NbV$_{5}$Mn$_{6}$ [No. 65] was studied in DFT-r2SCAN, where its on-site magnetic moment m_Nb equals -0.92 μB.

Within DFT-r2SCAN, PuPd [Pnma] is found to have an on-site magnetic moment m_Pu of 5.02 μB and an on-site magnetic moment m_Pd of -0.04 μB.

C$_{11}$H$_{10}$ClCuN$_{3}$O$_{2}$ [No. 2] was studied in r²SCAN+rVV10, where its on-site magnetic moment m_Cu equals 0.65 μB.

Within r²SCAN+U, NiTi$_{3}$Sb$_{2}$(PO$_{4}$)$_{6}$ [No. 146] is found to have an on-site magnetic moment m_Ni of 1.70 μB.

TiNi$_{14}$Al [No. 123] was studied in DFT-r2SCAN, where its on-site magnetic moment m_Ti equals -0.22 μB and its on-site magnetic moment m_Al equals -0.03 μB.

Ba$_{6}$RhS$_{2}$Cl$_{3}$ [No. 12] was studied in r²SCAN+rVV10, where its on-site magnetic moment m_Rh equals -0.05 μB.

KNp2Br6 [C2/m] was studied in r²SCAN+rVV10, where its on-site magnetic moment m_Np equals 4.00 μB.

BaPuV2O8 [C2/m, monoclinic] was studied in r²SCAN+U, where its on-site magnetic moment m_Pu equals 3.51 μB.

Within r²SCAN+rVV10, KEuHgSb [No. 216] is found to have an on-site magnetic moment m_Eu of 6.93 μB and an on-site magnetic moment m_Sb of -0.09 μB.

Within DFT-r2SCAN, Ni6ZnAl [P4/mmm] is found to have an on-site magnetic moment m_Al of -0.03 μB.

Within DFT-r2SCAN, ZrCo4Ge6 [I-42m] is found to have an on-site magnetic moment m_Zr of 0.14 μB and an on-site magnetic moment m_Co of 0.29 μB.

Within r²SCAN+U, Tl$_{2}$CoNp$_{3}$O$_{12}$ [No. 2] is found to have an on-site magnetic moment m_Co of 2.88 μB.